Computed values

At the HSE06, on the structure from r²SCAN+U level, Cu2CdO4 [I41/a] shows a high-frequency dielectric constant (HSE06) of 7.40.
According to r2SCAN meta-GGA, the (10-11) surface plane of Mg3W2Mo3N10 [R3m, No. 160] (remark: may be polar) has a specific surface energy of 3.0 J m-2.
According to r²SCAN+rVV10, K4Tl8La4SeS11 [Pm, No. 6] has a formation energy per atom of -1.4 eV/atom.
At the r2SCAN meta-GGA level, Zr2Ir [I4/mcm, No. 140] shows an imaginary part of the interband dielectric function averaged over 800–2500 nm of 49.5, a mean absorption cross section per unit volume of a small sphere in water at wavelengths from 700 to 1350 nm of 5.1 μm² per μm³ and a mean absorption cross section per unit volume of a small sphere in water at wavelengths from 400 to 700 nm of 14.0 μm² per μm³.
At the r2SCAN meta-GGA level, the (11-1) surface of HfW2O8 [P2] shows a specific surface energy of 0.7 J m-2.
According to rev-vdW-DF2, Ge4AsTe4 [Cm] has a ρ_calc of 6.01 g/cc and a formation energy with respect to competing phases of 24 meV per atom.
At the r2SCAN meta-GGA level, LaTiN2 [Pmmn, No. 59] shows a formation energy per atom of -1.7 eV/atom.
At the r2SCAN meta-GGA level, ordered Mg0.125Zn0.875O [F-43m, No. 216] shows a conduction-band density of states effective mass of 0.22 m_e, a m*_DOS,h of 4.33 m_e, a minimum interband spacing to the next-higher band over near-edge electron states of 4.30 eV, an electron effective mass in the lightest direction of 0.23 m_e, a m*e along the heaviest axis of 0.23 m_e and an absolute CBM offset between spin channels of 0.00 eV.